formula & symmetry & case & functional & ⟨ε$_{⊥}$⟩ [%] \\
\hline
Al6SiGe & P-6m2 & -1.5% uniaxial strain along [1-100] & PBE & 0.536 \\
tetragonal MnAu$_{4}$O$_{4}$ & I$\bar{4}$2m & uniaxial strain ∥ [001]: +1.5% & PBE & -0.581 \\